DFT results

formula  symmetry  system  functional  remark  result
TbNiSi2  Cmcm  (110) surface  RPBE  on (110), nearest to Si  activation barrier Ea for dissociating gaseous N₂ on the surface, calculated with the RPBE functional 1.17 eV; activation barrier Ea for N₂(ads) dissociation calculated with the RPBE functional 1.53 eV; transition-state energy ETS for dissociative adsorption of N₂ with the RPBE functional 1.17 eV; RPBE dissociative adsorption energy of N₂ (adjacent fragments) -0.42 eV
ThRu₃C  Pm3̄m, cubic  (100) surface  RPBE  -  activation barrier Ea for dissociating gaseous N₂ on the surface, calculated with the RPBE functional 0.16 eV; activation barrier Ea for N₂(ads) dissociation calculated with the RPBE functional 1.40 eV; transition-state energy ETS for dissociative adsorption of N₂ with the RPBE functional 0.16 eV; non-dissociative N₂ adsorption energy with the RPBE functional -1.24 eV; RPBE dissociative adsorption energy of N₂ (adjacent fragments) -1.08 eV
Gd₂RuPd  Fm3̄m, cubic  (110) surface  RPBE  -  activation barrier Ea for dissociating gaseous N₂ on the surface, calculated with the RPBE functional 0.64 eV; activation barrier Ea for N₂(ads) dissociation calculated with the RPBE functional 1.42 eV; transition-state energy ETS for dissociative adsorption of N₂ with the RPBE functional 0.64 eV; non-dissociative N₂ adsorption energy with the RPBE functional -0.78 eV; RPBE dissociative adsorption energy of N₂ (adjacent fragments) 0.45 eV
NdRuSi  P4/nmm, tetragonal  (001) surface  RPBE  on (001), nearest to Si  activation barrier Ea for dissociating gaseous N₂ on the surface, calculated with the RPBE functional 0.95 eV; RPBE dissociative adsorption energy of N₂ (adjacent fragments) -1.63 eV; transition-state energy ETS for dissociative adsorption of N₂ with the RPBE functional 0.95 eV
DyCo₃B₂  P6/mmm, hexagonal  (101̄0) surface  RPBE  -  activation barrier Ea for dissociating gaseous N₂ on the surface, calculated with the RPBE functional 0.13 eV; activation barrier Ea for N₂(ads) dissociation calculated with the RPBE functional 1.41 eV; transition-state energy ETS for dissociative adsorption of N₂ with the RPBE functional -0.20 eV; non-dissociative N₂ adsorption energy with the RPBE functional -1.61 eV; RPBE dissociative adsorption energy of N₂ (adjacent fragments) -0.95 eV
CaLaRu₂Ga₂  P4mm, tetragonal  (001) surface  RPBE  on the La side of (001), nearest to Ga  activation barrier Ea for dissociating gaseous N₂ on the surface, calculated with the RPBE functional 1.85 eV; activation barrier Ea for N₂(ads) dissociation calculated with the RPBE functional 1.99 eV; transition-state energy ETS for dissociative adsorption of N₂ with the RPBE functional 1.85 eV; RPBE dissociative adsorption energy of N₂ (adjacent fragments) 0.27 eV
SmNi₂Si₂  I4/mmm, tetragonal  (103) surface  RPBE  -  activation barrier Ea for dissociating gaseous N₂ on the surface, calculated with the RPBE functional 1.32 eV; activation barrier Ea for N₂(ads) dissociation calculated with the RPBE functional 1.61 eV; transition-state energy ETS for dissociative adsorption of N₂ with the RPBE functional 1.32 eV; non-dissociative N₂ adsorption energy with the RPBE functional -0.29 eV; RPBE dissociative adsorption energy of N₂ (adjacent fragments) -0.24 eV
Ho2RuPt  P4/mmm  (102) surface  RPBE  -  activation barrier Ea for dissociating gaseous N₂ on the surface, calculated with the RPBE functional 0.15 eV; activation barrier Ea for N₂(ads) dissociation calculated with the RPBE functional 1.00 eV; transition-state energy ETS for dissociative adsorption of N₂ with the RPBE functional -0.01 eV; non-dissociative N₂ adsorption energy with the RPBE functional -1.01 eV; RPBE dissociative adsorption energy of N₂ (adjacent fragments) -1.74 eV